Relaxed structures from a DFT study of SiMe3(NMe2) adsorbed on bare β-Si3N4(10-10)

They can include metastable forms and reference structures, such as a clean host or a free molecule. Learned potentials proposed many of the starting structures, and made any amorphous part.

A slab (C5H27N49Si37), relaxed in r2SCAN+rVV10 with the first 48 atoms held:
118
Lattice="11.5584 0 0 -1.5723 11.451 0 0 0 27" pbc="T T F"
H 10.957 0.417 5
H 8.768 2.325 5
H 6.58 4.234 5
H 4.391 6.143 5
H 2.203 8.051 5
H 0.014 9.96 5
H 4.838 0.961 6.159
H 2.649 2.869 6.159
H 0.461 4.778 6.159
H 9.831 6.686 6.159
H 7.642 8.595 6.159
H 5.454 10.504 6.159
Si 10.872 0.317 6.477
Si 8.683 2.225 6.477
Si 6.495 4.134 6.477
Si 4.306 6.042 6.477
Si 2.118 7.951 6.477
Si -0.071 9.859 6.477
N 5.232 0.477 6.955
N 9.247 0.663 6.975
N 3.044 2.386 6.955
N 7.058 2.571 6.975
N 0.855 4.294 6.955
N 4.87 4.48 6.975
N 10.225 6.203 6.955
N 2.681 6.388 6.975
N 8.037 8.111 6.955
N 0.493 8.297 6.975
N 5.848 10.02 6.955
N 9.863 10.205 6.975
N 0.355 1.511 7.179
N 9.725 3.42 7.179
N 7.536 5.328 7.179
N 5.348 7.237 7.179
N 3.159 9.145 7.179
N 0.971 11.054 7.179
Si 1.998 1.187 7.629
Si -0.191 3.095 7.629
Si 9.18 5.003 7.629
Si 6.991 6.912 7.629
Si 4.803 8.82 7.629
Si 2.614 10.729 7.629
Si 6.138 1.516 7.997
Si 3.95 3.425 7.997
Si 1.761 5.333 7.997
Si -0.427 7.242 7.997
Si 8.943 9.15 7.997
Si 6.754 11.059 7.997
N 7.251 0.605 8.905
N 5.093 2.521 8.902
N 2.884 4.434 8.903
N 0.705 6.327 8.903
N 10.052 8.236 8.9
N 7.884 10.139 8.898
N 2.179 1.367 9.342
N 9.336 5.152 9.366
N 4.954 8.974 9.366
N -0.216 3.037 9.475
N 6.971 6.869 9.476
N 2.582 10.677 9.475
Si 3.346 0.62 10.403
Si 1.275 2.427 10.401
Si 10.579 4.443 10.405
Si 8.476 6.3 10.403
Si 6.204 8.281 10.404
Si 4.079 10.113 10.404
Si 7.418 0.737 10.648
Si 5.197 2.665 10.643
Si 3.028 4.555 10.644
Si 0.818 6.495 10.646
Si 10.214 8.416 10.638
Si 8.046 10.309 10.636
Si 10.306 1.816 10.809
Si 5.903 5.648 10.821
Si 1.508 9.489 10.807
N 9.175 0.572 10.857
N 4.792 4.388 10.871
N 0.416 8.211 10.856
N 6.916 2.403 11.008
N 2.538 6.221 11.008
N 9.74 10.061 11.009
Si 7.985 3.609 11.271
Si 3.599 7.434 11.271
N 0.261 1.329 11.366
N 4.251 1.561 11.364
N 9.599 3.27 11.361
N 2.079 3.454 11.364
N 7.44 5.168 11.36
N -0.112 5.387 11.384
N 5.219 7.104 11.363
N 9.285 7.298 11.378
N 3.045 8.986 11.359
N 7.08 9.223 11.376
N 0.82 10.921 11.366
N 4.89 11.103 11.387
Si -0.816 11.197 11.735
H 3.761 0.724 13.384
H 1.478 2.78 13.382
H 10.189 8.875 13.37
H 8.486 10.466 13.378
H 0.34 9.316 13.636
N -1.008 10.97 13.585
H 10.383 0.747 13.68
C -0.689 9.537 13.91
C 9.103 11.181 13.928
C 3.415 0.306 14.336
C 1.147 2.405 14.357
H 2.102 10.697 14.368
H 0.075 2.59 14.455
Si 1.633 0.654 14.673
H -0.822 9.376 14.979
H 8.96 11.012 14.994
H 3.985 0.796 15.134
H 1.645 3.009 15.123
C 1.214 0.179 16.433
H 0.172 0.348 16.708
H -0.088 10.607 16.697
H 1.816 0.836 17.068

A slab (C5H27N49Si37), relaxed in r2SCAN+rVV10 with the first 48 atoms held:
118
Lattice="11.5584 0 0 -1.5723 11.451 0 0 0 27" pbc="T T F"
H 10.957 0.417 5
H 8.768 2.325 5
H 6.58 4.234 5
H 4.391 6.143 5
H 2.203 8.051 5
H 0.014 9.96 5
H 4.838 0.961 6.159
H 2.649 2.869 6.159
H 0.461 4.778 6.159
H 9.831 6.686 6.159
H 7.642 8.595 6.159
H 5.454 10.504 6.159
Si 10.872 0.317 6.477
Si 8.683 2.225 6.477
Si 6.495 4.134 6.477
Si 4.306 6.042 6.477
Si 2.118 7.951 6.477
Si -0.071 9.859 6.477
N 5.232 0.477 6.955
N 9.247 0.663 6.975
N 3.044 2.386 6.955
N 7.058 2.571 6.975
N 0.855 4.294 6.955
N 4.87 4.48 6.975
N 10.225 6.203 6.955
N 2.681 6.388 6.975
N 8.037 8.111 6.955
N 0.493 8.297 6.975
N 5.848 10.02 6.955
N 9.863 10.205 6.975
N 0.355 1.511 7.179
N 9.725 3.42 7.179
N 7.536 5.328 7.179
N 5.348 7.237 7.179
N 3.159 9.145 7.179
N 0.971 11.054 7.179
Si 1.998 1.187 7.629
Si -0.191 3.095 7.629
Si 9.18 5.003 7.629
Si 6.991 6.912 7.629
Si 4.803 8.82 7.629
Si 2.614 10.729 7.629
Si 6.138 1.516 7.997
Si 3.95 3.425 7.997
Si 1.761 5.333 7.997
Si -0.427 7.242 7.997
Si 8.943 9.15 7.997
Si 6.754 11.059 7.997
N 7.251 0.605 8.906
N 5.093 2.52 8.902
N 2.884 4.435 8.902
N 0.705 6.326 8.903
N 10.052 8.236 8.9
N 7.884 10.139 8.898
N 2.178 1.368 9.342
N 9.336 5.152 9.366
N 4.954 8.974 9.366
N -0.217 3.037 9.475
N 6.971 6.868 9.476
N 2.583 10.678 9.474
Si 3.347 0.62 10.403
Si 1.274 2.427 10.402
Si 10.579 4.442 10.405
Si 8.476 6.3 10.403
Si 6.204 8.281 10.404
Si 4.079 10.113 10.403
Si 7.417 0.737 10.649
Si 5.196 2.664 10.644
Si 3.028 4.556 10.643
Si 0.817 6.494 10.646
Si 10.213 8.416 10.638
Si 8.045 10.309 10.637
Si 10.306 1.815 10.812
Si 5.902 5.648 10.821
Si 1.508 9.489 10.804
N 9.175 0.572 10.858
N 4.791 4.387 10.871
N 0.416 8.211 10.855
N 6.915 2.402 11.009
N 2.538 6.221 11.007
N 9.74 10.061 11.01
Si 7.985 3.608 11.272
Si 3.599 7.434 11.27
N 0.262 1.329 11.369
N 4.248 1.561 11.367
N 9.598 3.27 11.362
N 2.078 3.455 11.362
N 7.44 5.167 11.36
N -0.113 5.388 11.384
N 5.218 7.104 11.363
N 9.284 7.299 11.378
N 3.045 8.986 11.357
N 7.079 9.223 11.376
N 0.819 10.919 11.361
N 4.889 11.103 11.387
Si -0.815 11.196 11.735
H 3.858 0.561 13.383
H 1.646 2.697 13.37
H 10.072 8.892 13.366
H 8.472 10.59 13.39
H 0.251 9.226 13.592
N -0.994 10.96 13.585
H 10.479 0.841 13.729
C -0.755 9.508 13.894
C 9.137 11.252 13.95
C 3.488 0.116 14.312
H 2.105 10.492 14.286
C 1.347 2.343 14.364
H 0.297 2.599 14.521
Si 1.731 0.566 14.667
H -0.869 9.348 14.965
H 8.994 11.065 15.013
H 4.087 0.523 15.135
H 1.928 2.915 15.097
C 1.304 0.105 16.429
H 0.273 0.317 16.712
H -0.04 10.521 16.687
H 1.939 0.733 17.062

A slab (C5H27N49Si37), relaxed in r2SCAN+rVV10 with the first 48 atoms held:
118
Lattice="11.5584 0 0 -1.5723 11.451 0 0 0 27" pbc="T T F"
H 10.957 0.417 5
H 8.768 2.325 5
H 6.58 4.234 5
H 4.391 6.143 5
H 2.203 8.051 5
H 0.014 9.96 5
H 4.838 0.961 6.159
H 2.649 2.869 6.159
H 0.461 4.778 6.159
H 9.831 6.686 6.159
H 7.642 8.595 6.159
H 5.454 10.504 6.159
Si 10.872 0.317 6.477
Si 8.683 2.225 6.477
Si 6.495 4.134 6.477
Si 4.306 6.042 6.477
Si 2.118 7.951 6.477
Si -0.071 9.859 6.477
N 5.232 0.477 6.955
N 9.247 0.663 6.975
N 3.044 2.386 6.955
N 7.058 2.571 6.975
N 0.855 4.294 6.955
N 4.87 4.48 6.975
N 10.225 6.203 6.955
N 2.681 6.388 6.975
N 8.037 8.111 6.955
N 0.493 8.297 6.975
N 5.848 10.02 6.955
N 9.863 10.205 6.975
N 0.355 1.511 7.179
N 9.725 3.42 7.179
N 7.536 5.328 7.179
N 5.348 7.237 7.179
N 3.159 9.145 7.179
N 0.971 11.054 7.179
Si 1.998 1.187 7.629
Si -0.191 3.095 7.629
Si 9.18 5.003 7.629
Si 6.991 6.912 7.629
Si 4.803 8.82 7.629
Si 2.614 10.729 7.629
Si 6.138 1.516 7.997
Si 3.95 3.425 7.997
Si 1.761 5.333 7.997
Si -0.427 7.242 7.997
Si 8.943 9.15 7.997
Si 6.754 11.059 7.997
N 7.257 0.614 8.908
N 5.08 2.506 8.901
N 2.872 4.425 8.905
N 0.709 6.326 8.907
N 10.055 8.238 8.906
N 7.898 10.155 8.904
N 4.996 9.006 9.336
N 2.151 1.335 9.363
N 9.332 5.154 9.363
N -0.213 3.049 9.472
N 6.956 6.856 9.473
N 2.587 10.682 9.462
Si 3.394 0.626 10.399
Si 1.283 2.475 10.396
Si 10.573 4.454 10.401
Si 8.453 6.288 10.4
Si 6.151 8.252 10.408
Si 4.078 10.062 10.385
Si 5.191 2.671 10.641
Si 3.028 4.59 10.649
Si 10.215 8.363 10.65
Si 7.993 10.287 10.65
Si 7.393 0.723 10.655
Si 0.855 6.482 10.655
Si 10.267 1.817 10.828
N 4.789 4.388 10.842
Si 5.881 5.667 10.791
Si 1.542 9.444 10.773
N 9.157 0.558 10.882
N 0.413 8.199 10.861
N 6.906 2.393 11.015
N 9.714 10.027 11.013
N 2.544 6.222 11.082
Si 7.967 3.606 11.274
N 7.417 5.159 11.345
N 3.056 8.946 11.295
N 0.841 10.896 11.344
Si -0.774 11.233 11.267
N 0.251 1.341 11.356
N 4.256 1.571 11.383
N 9.587 3.277 11.359
N 2.096 3.465 11.374
N -0.112 5.389 11.381
N 5.189 7.093 11.355
N 9.264 7.273 11.386
N 7.052 9.185 11.378
N 4.868 11.075 11.377
Si 3.56 7.385 11.735
H 4.997 4.338 13.302
H 1.843 4.676 13.397
H 4.45 9.373 13.383
H 1.323 7.471 13.519
N 3.459 7.484 13.61
H 2.071 9.092 13.616
H 6.016 5.665 13.904
H 5.51 8.043 13.861
C 2.119 8.064 13.97
C 4.525 8.48 14.009
C 5.176 5.01 14.141
C 2.093 4.923 14.435
Si 3.636 5.915 14.635
H 2.26 3.968 14.945
H 1.226 5.396 14.899
H 5.472 4.394 14.995
H 1.999 8.059 15.053
H 4.377 8.754 15.052
C 3.853 6.493 16.398
H 4.825 6.958 16.568
H 3.078 7.168 16.763
H 3.812 5.596 17.024
